r2SCAN gives VWMo4 [Cmmm] an EFG Vzz (V) of -0.36 ×10²¹ V/m², an electric field gradient asymmetry η at the vanadium nucleus of 0.38, a magnitude of the V quadrupole coupling constant of 0.455 MHz, a highest-frequency V NQR line of 0.096 MHz, an EFG Vzz (W) of -0.90 ×10²¹ V/m² and an electric field gradient asymmetry η at the tungsten nucleus of 0.71.